DFT results

Calculations on an O atom (bonded to 2 In and 1 Zn; to 3 In and 1 Zn without the defect; 3.81 Å from the defect) at interstitial H (charge +1; as a hydroxyl; nearest metals In at 2.5 Å, In at 2.6 Å, In at 2.7 Å, Zn at 2.9 Å and Ga at 3.2 Å) in InGaZnO4 in a low-density amorphous state at 4.75 g/cm³ with HSE06 on r²SCAN geometries (remark: such values missed their lab check; a learned potential made the glass) yield a ¹⁷O NMR quadrupolar coupling parameter C_Q of 4.48 MHz.
With r2SCAN, we obtain for an O atom (bonded to 1 In and 3 Zn; 3.78 Å from the defect) at interstitial H (charge -1; as a hydroxyl; nearest metals Zn at 2.3 Å, In at 2.6 Å, Ga at 2.7 Å, In at 2.8 Å and Ga at 2.8 Å) in a-In–Ga–Zn–O with cation ratio In:Ga:Zn = 1:1:4 (remark: such values missed their lab check; a learned potential made the glass; it may ionize in a larger cell; metals trap two of the electrons, and in HSE06 such forms are almost never as stable as charge +1) a ¹⁷O NMR quadrupolar coupling parameter C_Q of 3.08 MHz and an EFG asymmetry parameter η of 0.34.
Calculations on an O atom (bonded to 1 In, 1 Ga and 2 Zn; 3.24 Å from the defect) at interstitial H (charge -1; as H on metal; nearest metals Zn at 1.7 Å, Zn at 1.8 Å, Zn at 1.9 Å, In at 3.3 Å and In at 3.3 Å) in amorphous In-Ga-Zn oxide (In:Ga:Zn = 5:1:3) with r2SCAN (remark: such values missed their lab check; a learned potential made the glass; usually not the lowest form at this charge) yield a ¹⁷O NMR quadrupolar coupling parameter C_Q of -4.34 MHz and an EFG asymmetry parameter η of 0.43.
Calculations on an O atom (bonded to 2 In and 1 Ga; to 2 In, 1 Ga and 1 Zn without the defect; 2.81 Å from the defect) at an O vacancy holding two H (charge +2; as one H on metal and a hydroxyl; the missing O was bonded to 2 In, 1 Ga and 1 Zn; nearest metals In at 1.6 Å, Ga at 2.4 Å, In at 2.5 Å, Zn at 2.8 Å and In at 3.7 Å) in a-In–Ga–Zn–O with cation ratio In:Ga:Zn = 4:1:1 with HSE06 on r²SCAN geometries (remark: such values missed their lab check; a learned potential made the glass) yield a ¹⁷O NMR quadrupolar coupling parameter C_Q of 5.13 MHz.
Calculations on an O atom (bonded to 3 In; 2.89 Å from the defect) at interstitial H (charge -1; as a hydroxyl; nearest metals Zn at 2.0 Å, In at 2.4 Å, In at 2.7 Å, In at 2.7 Å and In at 3.0 Å) in amorphous In-Zn-O with In:Zn = 1:1 with r2SCAN (remark: such values missed their lab check; a learned potential made the glass; metals trap two of the electrons, and in HSE06 such forms are almost never as stable as charge +1) yield a ¹⁷O NMR quadrupolar coupling parameter C_Q of 5.22 MHz and an EFG asymmetry parameter η of 0.36.
With HSE06 on r²SCAN geometries, we obtain for an O atom (bonded to 2 In and 1 Ga; to 1 In and 2 Ga without the defect; 3.01 Å from the defect) at an O vacancy holding one H (charge -1; as H on metal; the missing O was bonded to 3 Ga and 1 Zn; nearest metals Ga at 2.0 Å, Ga at 2.2 Å, Ga at 2.4 Å, Zn at 2.4 Å and Ga at 3.0 Å) in a-In–Ga–Zn–O with cation ratio In:Ga:Zn = 1:3:2 (remark: such values missed their lab check; a learned potential made the glass; it may ionize in a larger cell; metals trap two of the electrons, and in HSE06 such forms are almost never as stable as charge +1; includes a lasting rearrangement of the glass) a ¹⁷O NMR quadrupolar coupling parameter C_Q of -3.40 MHz.
With r2SCAN, we obtain for an O atom (bonded to 3 In and 1 Ga; 2.52 Å from the defect) at interstitial H (charge -1; as a hydroxyl; nearest metals Ga at 2.5 Å, Ga at 2.5 Å, In at 2.5 Å, In at 2.6 Å and In at 2.7 Å) in amorphous In-Ga-O with In:Ga = 3:1 (remark: such values missed their lab check; a learned potential made the glass; metals trap two of the electrons, and in HSE06 such forms are almost never as stable as charge +1) a ¹⁷O NMR quadrupolar coupling parameter C_Q of -2.09 MHz and an EFG asymmetry parameter η of 0.71.
Calculations on an O atom (bonded to 2 In and 1 Ga; 3.01 Å from the defect) at interstitial H (charge +1; as a hydroxyl; nearest metals Zn at 2.5 Å, Zn at 2.5 Å, In at 2.7 Å, Zn at 2.7 Å and In at 3.0 Å) in a-In–Ga–Zn–O with cation ratio In:Ga:Zn = 2:1:3 with HSE06 on r²SCAN geometries (remark: such values missed their lab check; a learned potential made the glass; the sign means little, as η is near 1) yield a ¹⁷O NMR quadrupolar coupling parameter C_Q of -5.05 MHz.
Calculations on an O atom (bonded to 3 Ga; 2.72 Å from the defect) at interstitial H (charge +1; as a hydroxyl; nearest metals Ga at 2.4 Å, Ga at 2.6 Å, Ga at 2.6 Å, Ga at 3.1 Å and Ga at 3.4 Å) in am-Ga2O3 with r2SCAN (remark: such values missed their lab check; a learned potential made the glass; includes a lasting rearrangement of the glass) yield a ¹⁷O NMR quadrupolar coupling parameter C_Q of 5.78 MHz and an EFG asymmetry parameter η of 0.13.
Calculations on an O atom (bonded to 4 In; 3.93 Å from the defect) at an O vacancy (charge 0; the missing O was bonded to 4 In; nearest metals In at 2.0 Å, In at 2.1 Å, In at 2.3 Å, In at 2.4 Å and In at 3.5 Å) in amorphous In-Zn-O with In:Zn = 5:1 with LAK on r²SCAN geometries (remark: such values missed their lab check; a learned potential made the glass; it may ionize in a larger cell) yield a ¹⁷O NMR quadrupolar coupling parameter C_Q of 2.57 MHz.
Calculations on an O atom (bonded to 3 In and 1 Zn; 2.93 Å from the defect) at an O vacancy holding one H (charge +1; as H on metal; the missing O was bonded to 2 In and 2 Zn; nearest metals In at 2.1 Å, Zn at 2.2 Å, In at 2.5 Å, Zn at 2.7 Å and Zn at 2.7 Å) in amorphous In-Zn-O with In:Zn = 1:3 with HSE06 on r²SCAN geometries (remark: such values missed their lab check; a learned potential made the glass) yield a ¹⁷O NMR quadrupolar coupling parameter C_Q of 4.03 MHz.
Calculations on an O atom (bonded to 1 In and 2 Ga; 3.76 Å from the defect) at interstitial H (charge -1; as H on metal; nearest metals Ga at 1.7 Å, Ga at 1.8 Å, Ga at 2.3 Å, Ga at 2.8 Å and In at 3.3 Å) in amorphous In-Ga-O with In:Ga = 1:5 with r2SCAN (remark: such values missed their lab check; a learned potential made the glass; usually not the lowest form at this charge) yield a ¹⁷O NMR quadrupolar coupling parameter C_Q of 3.86 MHz and an EFG asymmetry parameter η of 0.34.